Computed values

| Compound | Symmetry | Case | Functional | Lattice parameter along the a axis [Å] | Length of lattice vector c [Å] | Average nearest-neighbor distance at the doped site [Å] | per-atom volume change ΔV/V_0 [%] |
|---|---|---|---|---|---|---|---|
| Ga7AlN5As3 | P3m1 | Pb substituting for Ga (next to 1 N), 1 in 14 | DFT (r2SCAN) | 7.088 | 5.733 | 2.215 | 3.423 |